1. C<sub>6</sub>Mn<sub>21</sub>Ta<sub>2</sub> (Fmm2): DFT (r2SCAN) plasma frequency 1.07 eV, root-mean-square Fermi velocity 1.01 ×10⁵ m/s, ρ<sub>0λ</sub> product 47.2 ×10⁻¹⁶ Ω m², minimum plasma energy ħω_p 1.04 eV, max. plasma freq. 1.12 eV, ρλ product along the best axis 44.6 ×10⁻¹⁶ Ω m²
2. BCaNPd (P4/nmm): DFT (r2SCAN) plasma frequency 1.65 eV, root-mean-square Fermi velocity 3.92 ×10⁵ m/s, ρ<sub>0λ</sub> product 77.3 ×10⁻¹⁶ Ω m², minimum plasma energy ħω_p 0.85 eV, max. plasma freq. 1.94 eV, ρλ product along the best axis 58.5 ×10⁻¹⁶ Ω m²